formula & space group & system & theory & remark & result \\
\hline
Ni3Sn-type Ni3In & - & (0001) surface, slab thickness = 8.3 Å & PBEsol & - & surface energy 1.77 J/m² \\
ilmenite NiTiO3 & R-3 & Re substituting for Ti, 1 in 8 & MGGAC & not the ground state; doubtful: the run may have ended in a false, metastable or unconverged electronic or spin state & net spin moment of the cell 15.01 μB \\
orthorhombic Al3BP3As & No. 25 & (010) surface, slab thickness = 9.3 Å & N12-SX & - & computed band gap 0.71 eV \\
trigonal NaLiZnTe2 & No. 156 & - & r²SCAN & - & lattice constant a 4.463 Å; lattice constant c 7.610 Å \\